Simulation summary

When Mg at the (11-24)[1-100] symmetric tilt grain boundary in hcp Ru (substituting for Ru 1.2 Å from the boundary plane, one solute atom per 0.65 nm²) is calculated with r²SCAN (remark: this method missed its lab check), the solute segregation energy, referenced to a substitutional site in bulk Ru (negative values favour segregation) is -0.33 eV.